compound & case & functional & remark & result \\
\hline
interstitial oxygen near the interface between amorphous Al2O3 and the underlying amorphous InGaZnO4 & 4.1 Å into the amorphous InGaZnO4 from interface 2, bonded to 1 Ga + 1 O + 1 Zn at charge 0, bonded to 1 Al + 2 In + 1 Zn at charge -2 & DFT (r2SCAN) & one site in one model; a metastable level in HSE06; includes a wider rearrangement of the stack; not converged with the cell's size; its depth differs with its charge; the same calculation in HSE06 missed its lab check & defect level (-1/-2) above EV of a-InGaZnO4 0.35 eV \\
interstitial oxygen near the interface between amorphous HfO2 and the underlying amorphous InGaZnO4 & depth 0.7 Å in a-InGaZnO4 from interface 2, q = +1: 1 Hf, 1 In and 1 O neighbours, q = -2: 2 Hf and 1 In neighbours & hybrid DFT (HSE06) & one site in one model; this method missed its lab check & defect level (+1/0) above EV of a-InGaZnO4 1.61 eV; depth of the (+1/0) defect level below the conduction band edge of amorphous InGaZnO4 1.01 eV; defect level (+1/0) above EV of a-HfO2 1.08 eV; depth of the (+1/0) defect level below the conduction band edge of amorphous HfO2 4.47 eV \\
C_O defect near the interface between amorphous SiO2 and the amorphous InGaZnO4 beneath it & in the amorphous SiO2, 1.2 Å away from interface 1 & TASK & one site in one model; a metastable level in HSE06; the same calculation in HSE06 missed its lab check & defect level (+1/0) above EV of a-InGaZnO4 1.06 eV; defect level (0/-1) above EV of a-InGaZnO4 1.91 eV \\